Calculations on SnPb3Se4 [Pm-3m, cubic] with AM05 yield a volume per atom of 28 A^3/atom.
With PET-MAD-S 1.6 (machine-learned potential), we obtain for MgZn2-type HfAl2 a volume per atom of 17 A^3/atom.
With r2SCAN, we obtain for Hf3ScN4 [Pm-3m, cubic] a volume per atom of 11 A^3/atom.
With HSE06@PBE, we obtain for a sheet of SnGe2S3Se3 [P31m] (2 layers) a calculated band gap of 0.8 eV.
Calculations on In2ScAlO6 [R3, rhombohedral] with PBEsol yield an elastic stiffness constant C44 of 84.30 GPa, a highest zone-center phonon frequency of the computed cell of 653.5 1/cm, a VRH Poisson's ratio of 0.295, a longitudinal wave speed cL in a polycrystal of 7.093 km s⁻¹, a transverse sound velocity vt of the polycrystalline aggregate of 3.823 km s⁻¹ and a Debye characteristic temperature from elastic data of 567.3 K.
Calculations on CsKGe2I6 [R3m, rhombohedral] with PET-MAD-S 1.6 (machine-learned potential) yield a volume per atom of 44 A^3/atom.
With r2SCAN, we obtain for a neutral indium monovacancy (site 1 of 2) in In3Ga2As5 [Cm, monoclinic] (30 atoms/cell) a mean outward relaxation of the nearest neighbours around the defect of -0.339 angstrom and a greatest distance moved by any host atom of 0.420 angstrom.
With PBE, we obtain for Sn2CuAu [P-3m1, trigonal] an electronic DOS in a window of about ±0.4 eV centered on the Fermi energy of 0.378 states/eV per atom.
With r2SCAN, we obtain for a (1 0 0)-oriented GaAl2Sb2As surface [Imm2, orthorhombic] (4.3 Å thick layer) a mean nearest-neighbour distance of 2.479 angstrom, a slab thickness between the outermost nuclei of 2.855 angstrom and a minimum distance between any two atoms of 2.393 angstrom.
With PBEsol, we obtain for hafnium substituting for titanium in D022 titanium trialuminide (1 of 9 replaced) an electronic DOS in a window of about ±0.4 eV centered on the Fermi energy of 0.430 states/eV per atom.
With r2SCAN, we obtain for a (0 1 0)-oriented Rh2Sn surface [Pnma, orthorhombic] (4.2 Å thick layer) (remark: doubtful: it includes the strain energy of another functional's geometry) a surface energy per unit area of 1.6 J m⁻².
Measurements on undoped AlP (F-43m) find a band gap of 2.45 eV (300 K). Calculations on antimony substituting for phosphorus in wurtzite aluminum phosphide (1 of 18 replaced) with HSE06@PBE yield a calculated largest eigenvalue gap in the neighborhood of the Fermi level of 2.463 eV and a calculated energy gap between occupied and unoccupied states of 2.463 eV.
With PET-OMAD-S (machine-learned potential), we obtain for WMoB4 [P-6m2, hexagonal] a Voigt–Reuss–Hill shear modulus of 208.6 GPa, a Hill-averaged Young's modulus of 507.9 GPa, an elastic stiffness constant C11 of 545.6 GPa, an elastic stiffness constant C12 of 140.2 GPa, an elastic stiffness constant C13 of 174.8 GPa and an elastic stiffness constant C33 of 639.7 GPa.
Calculations on SnGeO4 [Pc, monoclinic] with r2SCAN yield a calculated band gap of 3.3 eV.
As measured, ZrO2 (phase not stated) has an electron affinity of 2.07 eV. Calculations on a (1 0 0)-oriented ferroelectric orthorhombic zirconia surface (13.3 Å thick layer) with PBE yield a conduction band minimum below the vacuum level of 3.5 eV.
With r2SCAN+D3(BJ), we obtain for a sheet of H4MgCdO4 [C2/m, monoclinic] (2L) a cleavage energy of 0.6 J m⁻².
With PBE+D3, we obtain for Al4P2S3 [P-6m2, hexagonal] a volume per atom of 19 A^3/atom.
With PBEsol, we obtain for a (11-20)-oriented Al5PAs4 surface [R3m, rhombohedral] (4.0 Å thick layer) a surface energy per unit area of 0.7 J m⁻².
Calculations on a (1 1 0)-oriented TaMoCo2 surface [Pmmm, orthorhombic] (4.3 Å thick layer) with SevenNet-0 (machine-learned potential) yield a surface energy per unit area of 1.8 J m⁻².
With PBE, we obtain for hexagonal iron selenide [P6_3/mmc, hexagonal] an electronic DOS in a window of about ±0.4 eV centered on the Fermi energy of 1.125 states/eV per atom, a spin polarisation in the vicinity of the Fermi level of -43.74 % and a max. atomic spin moment ms of 2.287 μB.
Calculations on the (111) surface of PdMg3 [Pm-3m] (12.0 Å film) with PBEsol yield an E_vac − EF of 4.1 eV.
With PBEsol, we obtain for Ga substituting for Ge (site 3 of 9) in SnGe3 [P3m1] (1 in 27) a calculated energy gap between occupied and unoccupied states of 0.000 eV.
Calculations on a (1 0 0)-oriented ε-Au3In surface (4.7 Å thick layer) with PBE yield an electronic DOS in a window of about ±0.2 eV centered on the Fermi energy of 0.314 states/eV per atom.
Calculations on HfWO4 [Cmmm, orthorhombic] with PBE yield a formation energy of -2.5 eV atom⁻¹.
With vdW-DF-C09, we obtain for a neutral Te vacancy in Sn2S2SeTe [P3m1] (24-atom cell) an electronic DOS in a window of about ±0.4 eV centered on the Fermi energy of 0.308 states/eV per atom.
With PET-OMat-S (machine-learned potential), we obtain for TiGaSb [Fdd2] a lowest Γ-point phonon frequency excluding acoustic modes (imaginary reported as negative) of 71.92 1/cm.
With r2SCAN, we obtain for Ti4FeCo3 [Im-3m, cubic] an electronic DOS in a window of about ±0.4 eV centered on the Fermi energy of 0.536 states/eV per atom, a spin polarisation in the vicinity of the Fermi level of 56.66 % and a max. atomic spin moment ms of 1.506 μB.
With PBEsol, we obtain for a neutral carbon monovacancy in chromium gallium carbide MAX phase [P6_3/mmc, hexagonal] (32 atoms/cell) a mean outward relaxation of the nearest neighbours around the defect of -0.124 angstrom and a greatest distance moved by any host atom of 0.125 angstrom.
With PBEsol, we obtain for a (1 1 1)-oriented L12 Fe3Ni surface (4.0 Å thick layer) a mean nearest-neighbour distance of 2.469 angstrom, a slab thickness between the outermost nuclei of 2.119 angstrom and a minimum distance between any two atoms of 2.469 angstrom.
In experiments on In2O3 (Ia-3), the ionisation energy is 8.15 eV. With PBE, we obtain for a (0 1 0)-oriented Rh2O3(II)-type indium oxide surface (5.6 Å thick layer) a valence band maximum below the vacuum level of 6.3 eV.
With PET-MAD-S 1.6 (machine-learned potential), we obtain for a neutral In vacancy (site 1 of 4) in In4GaAs5 [Cm] (30-atom cell, from the pure elements) a defect formation enthalpy ΔHf of 3.9 eV.
Calculations on a (0 0 1)-oriented RuRh surface [C2/m, monoclinic] (18.5 Å thick layer) with PBE yield an E_vac − EF of 4.6 eV.